{"formula": "TiI₄ + In(CH₃)₃ → Ti(CH₃)I₃ + In(CH₃)₂I TS (ligand exchange, gas phase)", "case": "on the singlet surface", "xc": "ωB97X-D3(BJ)", "length of the developing indium–iodine bond [angstrom]": 2.96, "In–I Mayer bond order (forming bond)": 0.24}